DFT results

We ran r²SCAN+U on CsKVF7 (#59) and found that its V_avg (vs. Li, lower cutoff 1.5 V) is 3.22 V, its capacity for lithium uptake on discharge to 1.5 V is 264 mAh/g and its relative volume change upon reaction with lithium down to 1.5 V is -1 %.